First-principles data

With LDA, we obtain for the V_Hf^0 defect in trigonal HfZrC (space group P3m1, trigonal) (27-atom cell) an electronic density of states near the Fermi level (within about 0.4 eV) of 0.803 states/eV per atom.

Calculations on monoclinic Al2PSb (space group Cm, monoclinic) with PBEsol yield a computed widest gap in the density of states around EF of 0.675 eV and a computed ε(lowest unoccupied) − ε(highest occupied) of 0.675 eV.

With HSE06, we obtain for the V_N^0 defect (site 4 of 5) in monoclinic Ga4Al2N5P (space group Cm, monoclinic) (36-atom cell) a computed widest gap in the density of states around EF of 0.881 eV and a computed ε(lowest unoccupied) − ε(highest occupied) of 0.000 eV.

Calculations on the (110) surface plane of tetragonal HfZr3Au2 (space group P4mm, tetragonal) (4.6 Å film) with HSE06 (remark: doubtful: it includes the strain energy of another functional's geometry) yield an E_surf of 1.87 J/m2.

With PBEsol+D3(BJ), we obtain for the (100) surface of KNa2P (space group Pmmn) (4.9 Å film) a conduction band minimum below the vacuum level of 1.59 eV.

Calculations on trigonal In5SbTe9 (space group P31m, trigonal) with rev-vdW-DF2 yield a V/N of 31.8 Å3/atom.

With SCAN, we obtain for Mg3YPd4 (space group P4/mmm) an electronic density of states near the Fermi level (within about 0.4 eV) of 0.370 states/eV per atom.

Calculations on Cl substituting for B in La3Rh9B2Sb (space group P-3m1) (1 in 4) with r²SCAN yield an electronic density of states near the Fermi level (within about 0.4 eV) of 0.583 states/eV per atom.

With MS0, we obtain for Se substituting for S (site 1 of 4) in ZrTaMo2S8 (space group P-6m2) (1 in 32) an electronic density of states near the Fermi level (within about 0.4 eV) of 0.263 states/eV per atom.

With HSE06, we obtain for the (001) surface plane of monoclinic Gd2SCl4 (space group C2/c, monoclinic) (3.4 Å film) a max. atomic spin moment ms of 6.992 μB.

Calculations on monoclinic MgHg2ZnTe4 (space group Cm, monoclinic) with r²SCAN yield a V/N of 33.3 Å3/atom.

With r2SCAN+SOC, we obtain for the (001) surface plane of orthorhombic SrZnGa2 (space group Cmcm, orthorhombic) (10.1 Å film) (remark: doubtful: it includes the strain energy of another functional's geometry) an E_surf of 0.95 J/m2.

Calculations on the Ni_Cu defect in rhombohedral Ba2RhCu2 (space group R-3m, rhombohedral) (1 in 14) with r²SCAN yield a substitutional energy of -0.09 eV.

With vdW-DF2, we obtain for tetragonal BaCuBiAs (space group P4/nmm, tetragonal) (remark: doubtful: it includes the strain energy of another functional's geometry) a formation enthalpy of -0.43 eV atom⁻¹.

Calculations on tetragonal Fe4Co4PtNi (space group P4mm, tetragonal) with mBEEF yield an electronic density of states near the Fermi level (within about 0.4 eV) of 0.481 states/eV per atom, a DOS spin polarization near EF of -44.76 % and a max. atomic spin moment ms of 2.999 μB.

With PET-OMat-S+D3(BJ) (machine-learned potential), we obtain for tetragonal Rb4SSe (space group P4/mmm, tetragonal) a min. optical phonon freq. at Γ (imag. as negative) of 47.53 1/cm.

Calculations on hexagonal CaBi (space group P6_3/mmc, hexagonal) with PBEsol yield a formation enthalpy of -0.80 eV atom⁻¹.

Calculations on monoclinic TaNb3P4 (space group Cm, monoclinic) with mTASK yield an electronic density of states near the Fermi level (within about 0.4 eV) of 0.435 states/eV per atom.

With PBEsol, we obtain for the H_i^0 defect in cubic NbRhCo4 (space group F-43m, cubic) (24-atom cell) a largest host-atom relaxation distance of 0.149 Å.

With optB88-vdW, we obtain for a (110) thin film of Sr4ZnIn (about 8 Å thick, with Cd for the outermost In) a computed band gap Eg of 0.00 eV.

With HSE06, we obtain for the Cl_S defect in trigonal CsAu3S2 (space group P-3m1, trigonal) (1 in 12) a computed widest gap in the density of states around EF of 1.588 eV, a computed ε(lowest unoccupied) − ε(highest occupied) of 0.767 eV, a net spin magnetisation per cell of 1 μB and a max. atomic spin moment ms of 0.178 μB.

Calculations on hexagonal Co7Pd (space group P-6m2, hexagonal) with PBEsol+DMFT yield a largest persistent d-electron local moment in the paramagnet of 0.948 μB and an instantaneous d-shell moment (maximum over sites) of 1.675 μB.

With MACE-MPA-0 (machine-learned potential), we obtain for cubic Cs2TaBr6 (space group Fm-3m, cubic) a B0 of 9 GPa.

Calculations on the (100) surface plane of tetragonal NbWMo3 (space group I4mm, tetragonal) (9.5 Å film) with r2SCAN+SOC (remark: doubtful: it includes the strain energy of another functional's geometry) yield an E_surf of 3.63 J/m2.

With HSE06, we obtain for Hf3Ti2Sb3 (space group P63/mcm) an electronic density of states near the Fermi level (within about 0.4 eV) of 0.627 states/eV per atom.

With HISS, we obtain for As substituting for Ge in TiMoSiGe (space group Pmm2) (1 in 8) an electronic density of states near the Fermi level (within about 0.4 eV) of 0.414 states/eV per atom.

Calculations on the (001) surface plane of orthorhombic ZrIr2Si (space group Cmcm, orthorhombic) (3.4 Å film) with r²SCAN yield a mean NN distance of 2.511 Å, a film thickness measured between the outermost atomic centers of 2.538 Å and a shortest interatomic distance of 2.464 Å.

Calculations on tetragonal La2Pt4Al3Sn (space group P-4m2, tetragonal) with PBEsol yield a formation enthalpy of -1.05 eV atom⁻¹.

Calculations on the Co_Pt defect in tetragonal Sr2PtH4 (space group I4/mmm, tetragonal) (1 in 5) with r²SCAN (remark: doubtful: differences from other cells or methods may come from unequal k-meshes, smearings or other settings) yield a max. atomic spin moment ms of 1.125 μB.

With PBEsol, we obtain for the (0001) surface plane of rhombohedral TaW2Mo2 (space group R-3m, rhombohedral) (9.1 Å film) an electronic density of states near the Fermi level (within about 0.2 eV) of 0.875 states/eV per atom.

Calculations on the (010) surface plane of orthorhombic Sr2CdSb2 (space group Cmc2_1, orthorhombic) (8.8 Å film) with HSE12 yield a conduction band minimum below the vacuum level of 2.01 eV.

With PBEsol, we obtain for the V_Ba^0 defect (site 1 of 2) in tetragonal Ba3CaSe4 (space group P4/mmm, tetragonal) (32-atom cell) (remark: doubtful: the moment doesn't fit the electron count, so bands are partly filled on this k-mesh) a net spin magnetisation per cell of 1.188 μB and a max. atomic spin moment ms of 0.081 μB.